DFT results

Within GGA-PBEsol, Ca2Rh3Zn (R-3m) is found to have a DOS within ~0.2 eV of EF of 0.891 states/eV per atom, a Hill-averaged shear modulus GH of 44.70 GPa, a Hill Young's modulus EH of 119.1 GPa, a c11 of 191.8 GPa, a c12 of 103.3 GPa and a c13 of 70.49 GPa.
Ti3Sn (#221) (-1.6% biaxial strain parallel to (001)) was studied in HSE (remark: without LO-TO splitting), where its highest optical phonon frequency at Γ equals 272 cm^-1.
YTaN2O (#26) was studied in GGA-PBEsol, where its static εr equals 42.9.
Within SevenNet-0 (machine-learned potential), Pt3Ni2Au (P4/mmm) is found to have a bulk modulus of 199 GPa.
Within GFN1-xTB (tight binding), In4NP3 (#160) (+1% biaxial strain parallel to (0001)) is found to have a strain energy of 1.655 meV/atom and an average in-plane stress (σxx + σyy)/2 (tensile > 0) of 1.140 GPa.
Within GGA-PBEsol, Ba2GaSn (#38) is found to have a bulk modulus of 27 GPa.
Within revTPSS, Ti4RhCu3 (#99) is found to have a heat of formation of -0.25 eV per atom.
O3-sodium cobalt oxide was studied in PBEsol+U, where its volume per atom equals 9.4 Å^3/atom.
Within OFR2, In3Al2Sb2As3 (#160) is found to have a volume per atom of 28.4 Å^3/atom.
InGa4PSb4 (#160) was studied in GGA-PBEsol, where its volume per atom equals 28.0 Å^3/atom.
SrCu2SiS4 (I-42m) was studied in r²SCAN+D3(BJ)-ATM, where its orientationally averaged effective hole mass (harmonic average) equals 0.692 mₑ.
Within PET-OMAD-S (machine-learned potential), Sc3Ru2Cd (P4/mmm) (remark: without LO-TO splitting) is found to have a highest optical phonon frequency at Γ of 315 cm^-1.
Within PBEsol+DMFT, Co2Al2Ge (C2/m) is found to have a maximum long-time d-shell magnetic moment in the paramagnetic phase of 0.139 Bohr magnetons, an instantaneous d-shell moment (maximum over sites) of 1.332 Bohr magnetons and a ratio of the quasiparticle effective mass to the band mass of 1.303.
Within rev-vdW-DF2, In3B4P4As3 (#160) is found to have a DOS within ~0.4 eV of EF of 0.290 states/eV per atom.
cuprite (red copper oxide) (at 4 GPa) was studied in HISS, where its calculated Eg equals 2.89 eV. Measurements on Cu2O (Pn-3m) at ambient pressure find a band gap of 2.1 eV (298 K).
CsRb2LiF4 (Imm2) was studied in r²SCAN, where its electron effective mass m* equals 0.51 mₑ.
K2N3I (#127) was studied in SevenNet-l3i5 (machine-learned potential), where its heat of formation equals -0.67 eV per atom.
W2TiMoSe8 (#25) (+1.5% shear deformation between [010] and [100]) was studied in r²SCAN, where its DOS within ~0.4 eV of EF equals 0.293 states/eV per atom.
Within GGA-PBEsol, Cs2KCl3 (#164) is found to have an electron effective mass m* of 0.41 mₑ.
GaAl2As3 (#20) was studied in DFT-LDA, where its orientationally averaged effective hole mass (harmonic average) equals 0.172 mₑ.
Within optB88-vdW, PbSe2 (lead diselenide) (#140) (uniaxial strain ∥ [100]: +1.5%) (remark: without LO-TO splitting) is found to have a highest optical phonon frequency at Γ of 246 cm^-1.
Cs2InGaSe4 (C2) was studied in PBEsol+D3(BJ), where its orientationally averaged effective hole mass (harmonic average) equals 0.967 mₑ.
Within r²SCAN, Pd3S2 (#155) is found to have a DOS within ~0.2 eV of EF of 0.355 states/eV per atom.
Within GGA-PBEsol, MgCd3SeSTe2 (#6) (remark: doubtful) is found to have an average high-frequency dielectric constant of 7.344 and a direction-averaged n(0) of 2.710.